compound & symmetry & system & functional & remark & ⟨v$_{F}$⟩ [×10⁵ m/s] \\
\hline
orthorhombic Ga$_{2}$NiLu & Cmcm & at the r2SCAN equilibrium geometry, lattice constants ordered a < c < b & r²SCAN + spin-orbit coupling & - & 5.95 \\
CaZnSi & P63/mmc & r2SCAN structure & DFT (r2SCAN) & - & 4.42 \\
LaPdHg & P-62m & r2SCAN structure & LAK & - & 4.22 \\
cubic Hg$_{4}$Pt & Im-3m & at the r2SCAN equilibrium geometry & r²SCAN + spin-orbit coupling & - & 6.48 \\
orthorhombic Sn$_{2}$Nb & Fddd & crystal structure from r²SCAN, cell edges a, b, c in order of increasing length & LAK & - & 4.54 \\
cubic Ti$_{2}$C & Fd-3m & at the r2SCAN equilibrium geometry & hybrid DFT (HSE06) & - & 4.47 \\
hexagonal Al$_{2}$PtHf$_{6}$ & P-62m & at the r2SCAN equilibrium geometry & hybrid DFT (HSE06) & - & 5.32 \\
LuGa3 & Pm-3m & r2SCAN structure & hybrid DFT (HSE06) & - & 11.2 \\
BaRh3Pb6 & Cmcm & r2SCAN structure, axes c < a < b & r²SCAN + spin-orbit coupling & - & 4.48 \\
La3Pd4Ge4 & Immm & r2SCAN structure, axes a < b < c & r²SCAN + spin-orbit coupling & - & 4.15 \\
monoclinic Sn$_{2}$Cu$_{2}$Ca & C2/m & r2SCAN-optimized geometry with lattice parameters b < c < a & LAK & - & 8.64 \\
monoclinic Bi$_{2}$Pd$_{3}$S$_{2}$ & C2/m & crystal structure from r²SCAN, lattice constants ordered c < b < a & DFT (PBEsol) & - & 6.02 \\
cubic Bi$_{3}$Ba & Pm-3m & at the r2SCAN equilibrium geometry & LAK & without dispersion, so weakly bound layers or chains may lie too far apart; the lattice has imaginary phonons at 295 K in one or more functionals & 10.6 \\
Nb2C & Pnma & r2SCAN structure, axes b < c < a & hybrid DFT (HSE06) & - & 5.05 \\
tetragonal Au$_{2}$Lu & I4/mmm & at the r2SCAN equilibrium geometry & LAK & - & 8.82 \\
hexagonal SnPdLu & P-62m & at the r2SCAN equilibrium geometry & DFT (r2SCAN) & - & 5.61 \\
Nb4V2Si5 & Ibam & r2SCAN structure, axes c < a < b & DFT (PBEsol) & - & 2.70 \\
B20 CoSi & - & at the r2SCAN equilibrium geometry & hybrid DFT (HSE06) & its Fermi surface is small, so slight doping could change this greatly & 2.21 \\
tetragonal SnNi$_{2}$Zr$_{2}$ & P4/mbm & at the r2SCAN equilibrium geometry & hybrid DFT (HSE06) & - & 5.59 \\
tetragonal Ag$_{5}$RbSe$_{3}$ & P4/nbm & at the r2SCAN equilibrium geometry & hybrid DFT (HSE06) & its Fermi surface is small, so slight doping could change this greatly & 3.87 \\
tetragonal PbCa & P4/mmm & at the r2SCAN equilibrium geometry & LAK & the lattice has imaginary phonons at 295 K in one or more functionals & 12.4 \\
Mo2BC & Cmcm & r2SCAN structure, axes c < a < b & r²SCAN + spin-orbit coupling & the lattice has imaginary phonons at 295 K in one or more functionals & 5.35 \\
orthorhombic OsYB$_{2}$ & Pnma & geometry optimized at the r²SCAN level, axis convention b < a < c & r²SCAN + spin-orbit coupling & - & 1.87 \\
monoclinic WAs$_{2}$ & C2/m & r2SCAN-optimized geometry with lattice parameters b < c < a & r²SCAN + spin-orbit coupling & - & 4.25 \\
orthorhombic CoZrP & Pnma & geometry optimized at the r²SCAN level, axis convention b < a < c & LAK & - & 2.45 \\
monoclinic OsSc$_{3}$C$_{4}$ & C2/m & r2SCAN-optimized geometry with lattice parameters b < c < a & DFT (r2SCAN) & - & 4.60 \\
orthorhombic MoGe$_{2}$ & - & geometry optimized at the r²SCAN level, axis convention b < a < c & r²SCAN + spin-orbit coupling & - & 3.31 \\
Heusler InZrNi$_{2}$ & - & at the r2SCAN equilibrium geometry & hybrid DFT (HSE06) & - & 4.63 \\
tetragonal Pd$_{2}$SrAs$_{2}$ & I4/mmm & at the r2SCAN equilibrium geometry & DFT (PBEsol) & - & 6.88 \\
orthorhombic PdBaAs$_{2}$ & Cmcm & r²SCAN geometry, c < a < b setting & DFT (r2SCAN) & - & 6.98 \\
hexagonal Zr$_{5}$Sb$_{4}$ & P6$_{3}$/mcm & at the r2SCAN equilibrium geometry & LAK & - & 3.79 \\
RhTe2 & Pa-3 & r2SCAN structure & DFT (r2SCAN) & - & 4.87 \\